Calculated properties

Task: estimate the a mean-field microkinetic model on RPBE//rev-vdW-DF2 (worse than guessing on published processes) result for thermal Ru ALD on Ru(0001) using Ru(C6H6)(chd) followed by NH3 (doses: 10 Pa for 2 s then 100 Pa for 10 s, with 5 s purges, chd: 1,3-cyclohexadiene) (remark: this model missed its lab check; the model has no sink for the precursor's carbon, so any that stays limits growth; no growth of Ru; that may be false, as this functional puts deposition too far uphill).
Answer: net growth per cycle (GPC) of Ru at 100 °C 0.00 atoms/nm², net growth per cycle (GPC) of Ru at 200 °C 0.00 atoms/nm², net growth per cycle (GPC) of Ru at 300 °C 0.00 atoms/nm² and net growth per cycle (GPC) of Ru at 400 °C 0.00 atoms/nm²